Simulation summary

Crystal	Symmetry	System	Method	Result
KBa2O6I	R-3	-	GAM	formation energy -1.58 eV per atom
PbSnTeSe	Pmm2	-1.5% uniaxial strain along [100], other dimensions held	HSE	mean distance to the nearest neighbour 2.992 Å; shortest distance from Te to its first shell of neighbours 3.056 Å; longest distance from Te to its first shell of neighbours 3.264 Å